Simulation summary

[PBEsol on HSE06 geometries] As1 Ga1, substitutional cobalt impurity at the gallium site, charge state -1, total spin 3/2, approximate point group Td (-43m): total spin population on the As atoms = 0.62 electrons, total spin population on the Co atoms = 2.10 electrons, total spin population on the Ga atoms = 0.27 electrons